First-principles data

| Crystal | Symmetry | Case | measured | Method | Calculated E$_{g}$ [eV] |
|---|---|---|---|---|---|
| hexagonal WS$_{2}$ (tungsten disulfide) | #194 | biaxially strained by +2.4% in the (0001) plane, cell otherwise fixed | unstrained WS2 (P63/mmc): band gap 1.35 eV (indirect) | GW (G0W0 from PBE) | 1.26 |
| trigonal GeC (germanium carbide) | #156 | ε$_{biax}$ = -3% in the (0001) plane | - | PBEsol | 1.61 |
| orthorhombic KNaGeAs$_{2}$ | #46 | - | - | HSE06@PBE | 1.32 |
| trigonal SnPF | #156 | at the lattice parameters of SnAsF | - | optB88-vdW | 0.67 |